Calculated properties

A surface Al atom (bonded to 4 O, and to N of the adsorbate; 1.6 Å below the adsorbate-free surface's top heavy atom) beside intact adsorbed pyridine on α-Al₂O₃ with a hydroxylated (0001) facet carrying terminal OH at 5.1 nm⁻² and bridged OH at 5.1 nm⁻² (θ = 0.73 nm⁻²) was studied in r²SCAN on r²SCAN+rVV10 geometries (remark: a bond of the surface opens), where its Bader charge of Al (ground state) equals 2.49 e and its Bader charge of Al (with the core hole, counting its charge) equals 2.94 e.